First-principles data

[r2SCAN+rVV10] Ca2SiTe4 [Pnma]: formation energy = -1.1 eV/atom
[r2SCAN] Al₉PtCa [P6₃/mmc]: formation energy = -0.4 eV/atom
[r2SCAN] InPdRhZr [F4̄3m]: formation energy = -0.8 eV/atom
[r2SCAN] Al₄Pt₂V [R3̄m]: formation energy = -0.9 eV/atom